Calculated properties

formula	space group	case	theory	V/N [A^3/atom]
Rb4Pd3Ni3S8	C2	-1% biaxial strain in the (001) plane	DFT (PBE)	24.5
InAuAl2P4	Pmm2	-	DFT (PBEsol)	21.6
Mo₂W₃	No. 12	-2% biaxial strain in the (010) plane	PET-OMAD-S (machine-learned potential)	15.3
GeZr₂O₆	No. 71	at 4 GPa	MACE-MPA-0 (machine-learned potential)	10.6